DFT-PBEsol gives LuRu3B2 (#191) (r2SCAN-relaxed structure) an average carrier speed at the Fermi level of 4.58 ×10⁵ m/s. DFT (LDA) gives Gd-substituted wurtzite AlN (8.33% cation-site substitution) (fully relaxed, single Al44Gd4N48 SQS) a low-frequency dielectric constant for E ⊥ c, clamped cell of 8.90 and an ε33^S (static) of 10.73. binary-encounter-Bethe (BEB) theory on Hartree-Fock orbitals with an ωB97M-V threshold predicts that gaseous RuCl2 (name: ruthenium dichloride) (remark: not checked against measurements; Hartree-Fock's electronic state may differ from DFT's) has an electron-impact ionization rate constant (Maxwellian EEDF, Te = 2 eV) of 2.2e-16 m³/s, an electron-impact ionization rate constant (Maxwellian EEDF, Te = 3 eV) of 2.1e-15 m³/s, an electron-impact ionization rate constant (Maxwellian EEDF, Te = 5 eV) of 1.5e-14 m³/s and an electron-impact ionization rate constant (Maxwellian EEDF, Te = 10 eV) of 7.7e-14 m³/s. transition-state theory on r2SCAN+rVV10 gives the reaction O-H* + Hf(NMe2)4 → O-Hf(NMe2)3* + HNMe2 (Hf(NMe2)4 = tetrakis(dimethylamido)hafnium) at a full inhibitor layer of acetic acid (bound by AcOH + OH* → C2H3O2* + H2O; 0.7 per nm²) on methylated amorphous SiO2 as a model for SiOCH, with 2.8 Si–CH3 nm⁻² and 1.4 OH nm⁻² (at a gas pressure of 10 Pa, in a 1.45 nm² simulation cell) (remark: not checked against measurements; from a constrained structure, not a true saddle; one patch of a glass that a learned potential made; the slab may have a lower form; the top may be a constrained point on the way into the layer; with estimated vibrations) an Arrhenius parameter Ea for the rate constant from the adsorbed state at 250 °C of 0.58 eV, a log10 of the attempt frequency for reaction from the adsorbed state in s⁻¹ at 250 °C of 9.9, a log10 of the forward rate constant from the adsorbed state (s⁻¹) at 250 °C of 4.3, a common logarithm of the rate coefficient for the reverse process (per second) at 250 °C of -0.7 and a decadic logarithm of the reaction probability per incident molecule at 250 °C of -8.2. rev-vdW-DF2 predicts that CH2CHCH adsorbed on Si-terminated IrSi(011) (axes b < a < c) has a sum of net atomic Bader charges over the adsorbate of -1.24 e, a work function shift on adsorption at 1 adsorbate per 1.57 nm² of -0.27 eV and a highest-frequency harmonic mode of the adsorbate of 3038 cm^-1. RPBE//rev-vdW-DF2 predicts that the reaction Ir(EtCp)(cod)* → Ir(cyclo[CH2CH2CHCHCH2CHCHCH])(EtCp)* + H* on Al/Ir-terminated IrAl(110) precovered with 4.5 Al per nm² (1.79 nm² cell, cod: 1,5-cyclooctadiene) has an activation energy from the adsorbed reactant of 0.99 eV and a saddle-point energy with respect to the gaseous reactant of -0.27 eV. DFT-PBEsol predicts that the Al vacancy on Al/Cu-terminated D513 Cu2Al3(11-20) (bulk-truncated surface) (remark: the same calculation in r2SCAN missed its lab check on pure metals' adatoms; this ideal face wouldn't be stable in equilibrium) has a migration energy along [001] of 0.86 eV, a ΔEf + ΔEm for diffusive transport along [001], stoichiometric crystal at 300 °C of 1.71 eV, an energy barrier to migration at right angles to [001] of 0.90 eV and an activation energy for diffusion perpendicular to [001] (formation + migration), stoichiometric crystal at 300 °C of 1.75 eV. DFT-r2SCAN gives a free-standing (112) nanofilm (thickness 0.46 nm) of titanium trialuminide (#139) (D022 structure, 2 atomic layers) (remark: this method missed its lab check on elements' work functions; magnetic here, unlike the bulk, perhaps spuriously) an electron work function of 4.18 eV. scalar-relativistic ωB97M-V predicts that an isolated system of one neutral magnesium atom and one neutral niobium atom (lowest-lying state found, measured from the free-atom dissociation limit) (remark: not checked against measurements) has an interatomic potential energy U(r) at r = 0.5 Å of 997.9 eV, an interatomic potential energy U(r) at r = 0.6 Å of 553.2 eV, an interatomic potential energy U(r) at r = 0.7 Å of 328.7 eV, an interatomic potential energy U(r) at r = 0.8 Å of 210.5 eV, an interatomic potential energy U(r) at r = 0.9 Å of 142.1 eV and an interatomic potential energy U(r) at r = 1 Å of 97.51 eV. r2SCAN+rVV10 gives PhSH adsorbed on β-Si3N4(0001) with 6.0 NH2 and 6.0 NH per nm² (associative (non-dissociative) adsorption at 0.67 nm⁻²) an E_def(surface) of 0.05 eV, an E_def(adsorbate) of 0.02 eV, an adsorbate-surface interaction energy E_int at the adsorbed geometry of -0.63 eV and a nonlocal vdW term of the adsorption energy of -0.32 eV. transition-state theory on HSE06-D3(BJ)//r2SCAN+rVV10 predicts that the reaction O-H* + Ru(EtCp)2 → O-Ru(EtCp)* + EtCpH (Ru(EtCp)2 = bis(ethylcyclopentadienyl)ruthenium) at a full inhibitor layer of (dimethylamino)trimethylsilane (bound by SiMe3(NMe2) + H* → SiC3H9* + C2H7N; 2.5 per nm²) on amorphous HfO2 with 6.7 OH per nm² (1.19 nm² cell, gas at 10 Pa) (remark: not checked against measurements; an unconfirmed saddle; one patch of a glass that a learned potential made; with estimated vibrations) has an Arrhenius parameter Ea for the rate constant from the adsorbed state at 250 °C of 3.34 eV, a log10 of the forward rate constant from the adsorbed state (s⁻¹) at 250 °C of -19.7 and a decadic logarithm of the reaction probability per incident molecule at 250 °C of -29.3. r2SCAN+rVV10 predicts that one Ar atom on free-standing graphene with a six-atom hole (one ring) whose 6 rim atoms are replaced by O (remark: r2SCAN+rVV10 missed its lab check on the few such cases measured) has a ΔETS for permeation (vs. free gas) of 0.33 eV, an E_ads (physisorption, negative = bound) of -0.124 eV and a translocation barrier measured from the physisorption minimum of 0.45 eV.